DFT results

We ran GFN1-xTB (tight binding) on In2Ga2AlN5 (space group C222_1) (uniaxial strain ∥ [010]: -1%) and found that its atomic volume is 14.3 A^3/atom.